Computed values

Task: estimate the PBEsol+DMFT result for Ti2CN (space group No. 51).
Answer: largest screened d-shell local moment in the paramagnetic phase 0.094 Bohr magnetons, max. d-shell μ_inst 1.507 Bohr magnetons and quasiparticle mass enhancement factor m*/m_b 1.106

Q: What does r²SCAN give for Cs2Sn2Cl5I (space group No. 38) (biaxially strained by +1% in the (001) plane)?
A: The calculated E_g^dir is 1.532 eV.

Q: What does HSE give for Rb2InLuS4 (space group No. 10) (lattice parameters set to Rb2InScS4 values)?
A: The calculated energy gap is 2.5 eV.

Q: What does HSE give for KNaZn2As2 (space group No. 164) (lattice parameters set to KNaZn2P2 values)?
A: The calculated energy gap is 1.5 eV.